amorphous InGaZnO4, H atom (neighbours Ga at 1.69 Å (which has 4 O), In at 2.23 Å (5 O); nearest O at 2.52 and 2.54 Å) at an O vacancy holding one H (charge +1; as H on metal; the missing O was bonded to 2 In, 1 Ga and 1 Zn; nearest metals Ga at 2.0 Å, In at 2.3 Å, Zn at 2.3 Å, In at 2.4 Å and Zn at 3.3 Å)
functional: HSE06 on r²SCAN geometries
remark: such values missed their lab check, which had only other elements; a learned potential made the glass
nuclear quadrupole coupling constant C_Q of ²H: 0.049 MHz
quadrupole asymmetry parameter η: 0.38

the reaction AlH2(hfac)* → AlH2* + hfac* on Rh(111), hfac: hexafluoroacetylacetonate
functional: harmonic transition-state theory on optB88-vdW//rev-vdW-DF2
remark: the same calculation in rev-vdW-DF2 missed its lab check on barriers; only an estimate, as no saddle converged
log10 of the forward rate constant in s⁻¹ at 200 °C: 2.1
log10 of the forward rate constant in s⁻¹ at 300 °C: 4.0
log10 of the forward rate constant in s⁻¹ at 400 °C: 5.3
log10 of the reactive sticking coefficient at 300 °C: 0.0

amorphous Si$_3$N$_4$ film surface with NH$_2$ and NH site densities of 4.3 and 4.3 nm⁻², respectively, reaction N-H* + MoOF4 → N-MoOF3* + HF, surface cell area 1.16 nm²
functional: r²SCAN+rVV10
remark: this method missed its lab check on barriers; its edge-sharing tetrahedra may be unusually reactive; one patch of a glass that a learned potential made; the slab has a lower form
TS energy relative to separated reactants: -0.67 eV

α-cristobalite SiO$_2$(101) with 4.9 Q³ silanols/nm², C atom (in a molecule with no bond to the surface; bonded to H and 2 N; C-N 1.32 to 1.36 Å) of intact adsorbed 1,2,4-triazole, surface concentration Γ = 0.61 nm⁻²
functional: HSE06 ΔSCF on r²SCAN+rVV10 geometries
remark: its lab check passed, but had no case like this
BE(C 1s) relative to E$_{vac}$ of the surface prior to adsorption (single-line experimental calibration): 292.63 eV

amorphous In-Ga-Zn oxide (In:Ga:Zn = 5:1:3), O atom (bonded to 3 In and 1 Ga; 3.04 Å from the defect) at interstitial H (charge -1; as a hydroxyl; nearest metals Zn at 2.4 Å, In at 2.6 Å, In at 2.7 Å, In at 2.7 Å and In at 2.8 Å)
functional: LAK on r²SCAN geometries
remark: such values missed their lab check; a learned potential made the glass; it may ionize in a larger cell; metals trap two of the electrons, and in HSE06 such forms are almost never as stable as charge +1; the sign means little, as η is near 1
C_Q(¹⁷O): -1.56 MHz

ullmannite (NiSbS), at the r2SCAN equilibrium geometry
functional: r²SCAN + spin-orbit coupling
ballistic-limit conductance per cross-sectional area, current crossing the (001) plane: 0.268 ×10¹⁵ S/m²
ballistic-limit conductance per cross-sectional area, current crossing the (110) plane: 0.257 ×10¹⁵ S/m²
ballistic-limit conductance per cross-sectional area, current crossing the (111) plane: 0.256 ×10¹⁵ S/m²

gas-phase reaction IrCp(chd) → Ir(chd) + Cp, chd: 1,3-cyclohexadiene
functional: PBE0-D3(BJ)
remark: not checked against measurements
enthalpy of bond dissociation at 298 K: 521.9 kJ/mol
ΔS of reaction at T = 298 K and p = 1 bar: 220 J/(mol K)

O-deficient site (V_O) with added S close to the a-HfO$_2$/a-In$_3$GaZn$_2$O$_8$ interface, depth in a-In$_3$GaZn$_2$O$_8$ = 0.5 Å, relative to interface 1
functional: HISS
remark: one site in one model; a lower structure may be missing; includes a wider rearrangement of the stack; not checked against measurements
S binding energy with E$_F$ at the valence band edge of a-In$_3$GaZn$_2$O$_8$ (free-atom reference, positive = bound): 6.58 eV
E$_b$(S) at E$_F$ = midgap of a-In$_3$GaZn$_2$O$_8$ (vs. free S atom, E$_b$ > 0 means bound): 3.39 eV

Ir/TaC(100) (single adatom, bare surface)
functional: transition-state theory on RPBE with r²SCAN+rVV10's prefactor
remark: the same calculation in r2SCAN+rVV10 missed its lab check on barriers
hopping rate per path in the easiest direction at 25 °C: 26 s⁻¹
hopping rate per path in the easiest direction at 100 °C: 2800 s⁻¹
hopping rate per path in the easiest direction at 250 °C: 600000 s⁻¹
hopping rate per path in the easiest direction at 400 °C: 1.2e+07 s⁻¹

gas-phase reaction SiCl(CH3)3 + B(OH)(OSiH3)2 → Si(CH3)3(OB(OSiH3)2) + HCl, second reactant: a molecular model of boron's hydroxyl; surface modeled: silica
functional: PBE0-D3(BJ)//ωB97X-D3(BJ)
remark: not checked against measurements
ΔH‡ (298 K, singlet path, vs. separated reactants): 120.4 kJ/mol

2H-MoSe2 [P63/mmc], Ge on Mo's site, in the growth that favours it most, with chemical potentials relative to the elements of -0.07 eV for Ge and -1.44 eV for Mo
functional: r²SCAN+rVV10 with HSE06 band edges
remark: the defect may not keep this charge in a larger cell; not checked against measurements
charge-state +2 formation energy (E$_F$ at the VB maximum): 3.44 eV

gas-phase reaction FeBr(CO)⁻ → FeBr⁻ + CO
functional: ωB97M-V//ωB97X-D3(BJ)
remark: not checked against measurements; spin-contaminated
energy of dissociation at 0 K: 1.22 eV

CH3CHCH adsorbed on Al/Ni-terminated NiAl(110)
functional: rev-vdW-DF2
nearest surface Al distance from adsorbate C: 1.98 Å
nearest surface Ni distance from adsorbate C: 2.11 Å
longest intra-adsorbate C-H bond length: 1.14 Å
maximum C–C bond distance in the adsorbate: 1.50 Å

diamond cubic Si [Fd-3m], Mn on Si's site, charge -1, spin 2, about Cs symmetry, nucleus: Mn with 4 Si at 2.43 to 2.47 Å, part of the defect and with the most spin
functional: r²SCAN on HSE06 geometries
remark: may be spin-contaminated
Voronoi spin population of the atom: 4.072 electrons

a free-standing (11-20) film of 10 cation layers cut from wurtzite (P63mc) AlN, in-plane lattice relaxed, with areas as cut, bare
functional: one-shot HSE06 on r²SCAN+rVV10 orbitals and geometries
remark: this method missed its lab check; the k-mesh can miss a band edge
ionisation energy I from bulk E$_v$ (mean of top and bottom faces): 6.80 eV

the aqueous cleavage of the Si-N bond of Si(NH2)3-N(CH3)2 (a cluster model of SiCN) by water, 3 further explicit waters, in pure water, associative path
functional: r²SCAN-D4/SMD//B3LYP-D4
remark: this method missed its lab check; the change with temperature is unreliable; ωB97M-V's Si-N barriers are far below those from measured etch rates
log10 k (Eyring, per bond, k in s⁻¹, 80 °C, pure water): 5.0
log10 k (Eyring, per bond, k in s⁻¹, 160 °C, pure water): 5.0

a shorted capacitor of tetragonal (P4mm) KNbO3 (001) between Ag(001) electrodes, 17 cation planes thick, ending in KO, fcc Ag strained to fit the film, abrupt single-domain model
functional: RPBE on r²SCAN+rVV10 geometries
remark: not checked against measurements; sensitive to the k-mesh; carriers spilled into the film in r2SCAN+rVV10, so barriers and fields reflect a pinned band edge, not the interface
out-of-plane electric field in the film (negative when opposite to the polarization): -2.2 MV/cm

orthorhombic antipolar HfO$_2$ (space group No. 61, Pbca) containing uncompensated oxygen vacancies on 3.12% of the O sublattice, coherent with the polar phase's (001) plane at 0% biaxial strain, in its own energetically preferred orientation, Hf$_{32}$O$_{62}$ simulation cell
functional: HSE06 on r²SCAN+rVV10 geometries
remark: not checked against measurements
ΔE relative to the polar Pca2_1 film: -13.2 meV per formula unit

an isolated pair of neutral Rb and Sr atoms, lowest electronic state found, relative to the separate atoms
functional: scalar-relativistic Hartree-Fock
remark: not checked against measurements
V(r = 0.7 Å): 712.8 eV
V(r = 0.8 Å): 455.0 eV
V(r = 0.9 Å): 305.3 eV
V(r = 1 Å): 210.5 eV
V(r = 1.1 Å): 147.1 eV
V(r = 1.2 Å): 105.2 eV

Mo(110) (clean surface), surface Mo atom (bonded to H and 10 Mo, and to C and Si of the adsorbate; 0.1 Å above the adsorbate-free surface's top heavy atom; one of 2 alike) beside reacted SiMe3Cl (split into C3H9Si (on Mo) and Cl (on Mo)), surface concentration Γ = 0.89 nm⁻²
functional: r²SCAN+rVV10
remark: other products may be lower
internuclear distance of the molybdenum-hydrogen bond: 2.12 Å
shortest Mo–Mo bond length: 2.69 Å
longest Mo–Mo bond length: 3.17 Å
surface–adsorbate Mo–C bond length: 2.63 Å
surface–adsorbate Mo–Si bond length: 2.73 Å

gaseous HCl, name: hydrogen chloride
functional: CCSD(T)//ωB97X-D3(BJ)
vertical ionisation energy (VIE): 12.70 eV

free-standing (101) slab of polar orthorhombic (Pca21) ZrO$_2$ with 8 cation layers, polar axis [001], NH$_3$-covered surfaces (3 NH$_3$/37 Å² each)
functional: r²SCAN+rVV10
remark: not checked against measurements; it may have no barrier to the lower form; only metastable
polar displacement at the film centre normalised to bulk, projected on the bulk polarisation direction: 32 %
modulus of the in-plane polar displacement u$_{IP}$ (cations relative to anions, slab centre): 0.100 Å
polar shift of the cation sublattice against the anion sublattice at the slab center, toward the positive face: 0.033 Å

single Mo adatom on Rh(1 ML, pseudomorphic)/Cu(111)
functional: transition-state theory on RPBE
remark: not checked against measurements; the added element's arrangement is assumed; the prefactor is assumed, and may be tenfold off
hopping rate per path in the easiest direction at 25 °C: 1.9e+07 s⁻¹
hopping rate per path in the easiest direction at 100 °C: 3.1e+08 s⁻¹
hopping rate per path in the easiest direction at 250 °C: 7.9e+09 s⁻¹
hopping rate per path in the easiest direction at 400 °C: 5.1e+10 s⁻¹

a-In–Ga–Zn–O with cation ratio In:Ga:Zn = 4:2:3, O atom (neighbours Zn at 2.00 Å (which has 4 O), In at 2.09 Å (5 O), In at 2.20 Å (5 O), In at 2.45 Å (6 O); 2.23 Å from the defect) at an O vacancy (charge +2; the missing O was bonded to 2 In, 1 Ga and 1 Zn; nearest metals Zn at 2.0 Å, In at 2.3 Å, In at 2.4 Å, Ga at 2.5 Å and Ga at 2.7 Å)
functional: LAK ΔSCF on r²SCAN geometries
remark: not checked against measurements; a learned potential made the glass; without the cell's charged background, about 0.2 eV higher per unit of positive charge
ΔE$_B$(O 1s) with respect to the pristine-film O average: 0.17 eV